crystal; symmetry; case; functional; remark; result
cubic TaCo7; #225; neutral Co vacancy (next to 12 Co), 32-atom cell; r2SCAN+rVV10; -; "density of electronic states g(E) within roughly 0.4 eV on either side of the Fermi level 0.690 states/eV per atom; spin polarization around the Fermi energy -74.35 %; highest spin magnetic moment among all atomic sites 2.082 Bohr magnetons"
cubic TaNi7; #225; -; DFT-r2SCAN; doubtful: two programs disagree under PBEsol; "density of electronic states g(E) within roughly 0.4 eV on either side of the Fermi level 0.906 states/eV per atom; spin polarization around the Fermi energy -56.50 %"